[DFT-r2SCAN] cubic O3Y2, substitutional Mo impurity at the Y site (Mo(Y)), lattice site of multiplicity 8 and Wyckoff letter a, bonded to 6 O, bond lengths averaging 2.28 Å: Bader charge of the Mo atom (defect charge +3) = 2.89 e, Bader charge of the Mo atom (defect charge +2) = 2.61 e, Bader charge of the Mo atom (defect charge +1) = 2.27 e, Bader charge of the Mo atom (defect charge 0) = 1.87 e, Bader charge of the Mo atom (defect charge -1) = 1.46 e
[DFT-HSE06] Mo adatom on free-standing monolayer black phosphorus (remark: the same atoms are lower as another defect; such sites, shapes and spins missed their lab check): Bader charge of the Mo atom (charge 0) = 0.84 e, net spin moment (charge -1) = 1 μB, distance from the Mo atom to its nearest neighbour, P (charge -1) = 2.21 Å, Bader charge of the Mo atom (charge -1) = 0.73 e
[DFT-r2SCAN] α-Al2O3 (space group R-3c), substitutional Mo impurity at the Al site (Mo(Al)): Bader charge of the Mo atom (defect charge +3) = 2.93 e, Bader charge of the Mo atom (defect charge +2) = 2.65 e, Bader charge of the Mo atom (defect charge +1) = 2.31 e, Bader charge of the Mo atom (defect charge 0) = 1.88 e, Bader charge of the Mo atom (defect charge -1) = 1.31 e, Bader charge of the Mo atom (defect charge -2) = 0.67 e
[DFT-r2SCAN] CuAu-ordered Ga0.5Al0.5As, substitutional Mo impurity at the Al site (Mo(Al)), ordered alloy: Bader charge of the Mo atom (defect charge +1) = 0.95 e, Bader charge of the Mo atom (defect charge -1) = 0.70 e
[r2SCAN+rVV10] monoclinic As2Se3 (space group P21/c), Mo on As's site, on the 4e site with 3 Se neighbours at a mean 2.43 Å: Bader charge of the Mo atom (defect charge +2) = 1.26 e, Bader charge of the Mo atom (defect charge +1) = 1.19 e, Bader charge of the Mo atom (defect charge 0) = 1.12 e, Bader charge of the Mo atom (defect charge -1) = 1.15 e, Bader charge of the Mo atom (defect charge -2) = 0.97 e
[r2SCAN+rVV10] wurtzite CdSe (space group P63mc), Mo on Cd's site: Bader charge of the Mo atom (defect charge +2) = 1.31 e, Bader charge of the Mo atom (defect charge +1) = 1.20 e, Bader charge of the Mo atom (defect charge 0) = 1.01 e
[DFT-r2SCAN] Pb2ZrTiO6 (space group R3m), Mo on Pb's site, on the 3a site with 9 O neighbours at a mean 2.77 Å: Bader charge of the Mo atom (defect charge -3) = 0.71 e, Bader charge of the Mo atom (defect charge -4) = 0.58 e
[r2SCAN+rVV10] Mo(110) slab with an adatom, added Mo atom (originally bonded to 4 Mo) carrying 6 CO, periodic surface cell, 1.75 nm² in area (remark: a state may be metastable): Bader charge of the Mo atom = 1.36 e, total Bader charge of the ligands = -4.44 e, outward displacement of the Mo atom = 0.66 Å, number of the Mo atom's remaining bonds to the surface = 0.0